First-principles data

* amorphous In2O3, In atom (with a share of the trapped electrons; neighbours O at 2.03, 2.18 and 2.26 Å; nearest metal In at 2.77 Å; 2.91 Å from the defect) at interstitial H (charge -1; as a hydroxyl; nearest metals In at 2.7 Å, In at 2.8 Å, In at 2.9 Å, In at 3.2 Å and In at 3.7 Å): LAK on r²SCAN geometries (remark: such values missed their lab check, which had only other elements; a learned potential made the glass; metals trap two of the electrons, and in HSE06 such forms are almost never as stable as charge +1) QCC C_Q for In-115 -409 MHz, quadrupolar asymmetry parameter η<sub>Q</sub> 0.65
* bare C54-TiSi2(001), surface Ti atom (bonded to 8 Si, and to Cl of the adsorbate; 0.1 Å above the adsorbate-free surface's top heavy atom; one of 2 alike) beside reacted SnCl4 (split into Cl2Sn (on Si and Ti) and 2 × Cl (on Ti)), coverage 0.64 per nm²: RPBE ΔSCF on r²SCAN+rVV10 geometries (remark: its lab check passed, but had no case like this; the thin slab distorts; the surface is metastable, as it has a lower form; other products may be lower) Ti 2p3/2 chemical shift referenced to the substrate's own Ti 2p3/2 line 0.84 eV
* Ag occupying an Al site at the coincidence-site-lattice Σ5 (310)[001] symmetric tilt boundary in θ-CuAl<sub>2</sub>, solute at its minimum-energy site, area per solute 0.91 nm²: r²SCAN shortest Ag-Al distance from the solute 2.65 angstrom, shortest Ag-Cu distance from the solute 2.95 angstrom, Bader charge of the Ag solute -0.71 e, Voronoi cell volume of the Ag solute 17.4 Å³
* monoclinic hafnium oxide, O vacancy complexed with Sr on the Hf site, O site type: 3 × Hf at mean 2.08 Å, spin polarization 0 μB at q = +2 and 1 μB at q = +1, metastable minimum used for q = +1: r²SCAN (remark: one charge is never the lowest (negative U); the host also self-traps holes; such values missed their lab check) PL band width W(0 K) for hole capture by the +1 state 0.50 eV
* hydroxylated α-Al<sub>2</sub>O<sub>3</sub> (0001) facet with bridge-bonded OH at a surface concentration of 15.3/nm², Al atom (in C4H10AlO4; bonded to O and C, and to 3 O of the surface) of the adsorbed product of the step O-AlMe(OiPr)* + O3 → O-AlMe(OCMe2-OOOH)* (earlier: AlMe2(OiPr) monomer binds at O-H and loses Me as CH4), adsorbed at a surface density of 0.73 × 10¹⁴ per cm²: r²SCAN ΔSCF on r²SCAN+rVV10 geometries (remark: its lab check passed, but had no case like this; its calibration, in a metal, may not carry over; the product may have lower forms) Al 2p3/2 BE (vs. E<sub>vac</sub> of the adsorbate-free surface, one-point calibration to experiment) 77.64 eV
* tetragonal strontium titanate, vanadium on the Ti site, total magnetic moment 0 μB for q = +1 and 1 μB for q = 0: r²SCAN (remark: depends on the cell's size; may include a distortion of the host itself; this method missed its lab check) donor level (0/+) above E<sub>v</sub> 1.69 eV, donor level (0/+) below E<sub>c</sub> 0.61 eV
* solid In2(NHtBu)2(NMe2)4, molecular crystal, sp. gr. P21/c, Z(primitive) = 2, assumed isotypic with the Al analogue: rev-vdW-DF2 (remark: the real compound may be bridged, and far less volatile) ρ 1.538 g/cc, lattice constant along the unique axis 15.910 angstrom
* zinc-blende indium phosphide, antisite P on the In sublattice complexed with Mg on the In site, charge -1, C1 symmetry, local vibrational mode: the 2nd highest of 14 found about its light atoms: RPBE at r²SCAN's lattice (remark: further local modes may be missing) ω<sub>harm</sub> (64-site cell, 1 k-point) 392 cm-1
* CHOH adsorbed on Ir(111) precovered with 1.9 (EtCp) per nm², 1.61 nm² cell: r²SCAN+rVV10//rev-vdW-DF2 (remark: the same calculation in rev-vdW-DF2 missed its lab check on clean surfaces) formation energy relative to CH<sub>4</sub>(g), H<sub>2</sub>O(g) and H<sub>2</sub>(g) 1.20 eV
* (0001)-oriented beta-Si<sub>3</sub>N<sub>4</sub> with surface concentrations of 6.0 NH<sub>2</sub>/nm2 and 6.0 NH/nm2, reaction Al-N-H* + Ti(NMe2)4 → Al-N-Ti(NMe2)3* + HNMe2 (next cycle's ligand exchange; following N-H* + AlMe3 → N-AlMe2* + CH4 and then N-AlMe2* + NH3 → N-AlMe(NH2)* + CH4 and then N-AlMe(NH2)* + NH3 → N-Al(NH2)2* + CH4; the grafted Al is bonded to one N and two NH2 of the surface), 1.50 nm² supercell: r²SCAN+rVV10 zero-point correction to the barrier height measured from the adsorbed reactants -0.10 eV, ZPE correction to the TS energy (relative to separated reactants) -0.09 eV, zero-point energy correction to the adsorption energy before reaction 0.01 eV, ZPE correction to the reaction energy from separated reactants to separated products 0.01 eV
* wurtzite beryllium oxide, Na on the Be site: DD-RSH-CAM (remark: a lower state may be missing; the host's gap may be too wide; this method missed its lab check) double donor level (+/2+) above E<sub>v</sub> 1.37 eV, double donor level (+/2+) below E<sub>c</sub> 10.29 eV, donor level (0/+) above E<sub>v</sub> 2.11 eV, donor level (0/+) below E<sub>c</sub> 9.56 eV, acceptor level (-/0) above E<sub>v</sub> 2.60 eV, acceptor level (-/0) below E<sub>c</sub> 9.06 eV
* hydrogen interstitial defect in a-Ga-Sn-O, Ga/Sn = 1/1, averaged over sites: r²SCAN + transition-state theory (remark: a learned potential made the glass; not checked against measurements) log10 of the intersite proton jump rate in Hz at 100 °C, lowest-barrier hop between O sites, charge state +1 5.6, log10 of the intersite proton jump rate in Hz at 250 °C, lowest-barrier hop between O sites, charge state +1 7.7, log10 of the intersite proton jump rate in Hz at 400 °C, lowest-barrier hop between O sites, charge state +1 8.9
* orthorhombic zirconium disilicide (Cmcm), V_Si–Ar complex, lowest-energy Si site, Ar coordinated by 12 Si and 4 Zr: PBEsol on rescaled r²SCAN geometries (remark: not checked against measurements; includes the vacancy's move to another kind of site) E<sub>b</sub> of interstitial Ar to the vacancy (no ZPE, E<sub>b</sub> > 0 for attraction) 3.82 eV, energy released when the vacancy captures an interstitial Ar atom (positive if exothermic, with r²SCAN zero-point correction) 3.83 eV
* cubic carbon (Fd-3m), Si substitutional complexed with a Mg substitutional, charge -1, spin 1/2, about Cs symmetry, nucleus: C with 4 C at 1.51 to 1.55 Å, 4.41 Å from the atom with the most spin, mean of 2 alike: r²SCAN on HSE06 geometries (remark: in a test radical the isotropic part was over 25% off the all-electron value) isotropic ¹³C hyperfine coupling constant 14.4 MHz, ¹³C anisotropic hyperfine parameter b (A∥ = a + 2b) 1.02 MHz
* initially bare Ge(100), with buckled dimers (p(2×2)), then modified (added HF: 3.1 per nm²), recoil ejection of GeF from the surface, kick along the outward normal to the group GeF as a whole, which has 3 Ge-Ge bonds to the surface and whose Ge lies 1.66 Å below the highest atom, 1.28 nm² cell at 0 K, one trajectory after a recoil of 6.811 eV: r²SCAN molecular dynamics peak restoring force on the GeF group 3.45 eV/Å, height gain of the GeF at peak restoring force 0.99 angstrom, angle of departure from the surface normal as the recoiling GeF comes clear 34 degrees, lateral KE of the ejected GeF as it comes clear 0.35 eV, kinetic energy of GeF in its center-of-mass frame as it clears the surface 0.06 eV, substrate kinetic energy as GeF escapes from the surface 0.39 eV
* orthorhombic iridium monosilicide (Pnma), vacancy-assisted Mg migration, substitutional on the Si site, paired with a Si vacancy, b < a < c setting: r²SCAN (remark: not checked against measurements) binding energy of the solute–vacancy pair (positive values mean binding) 0.33 eV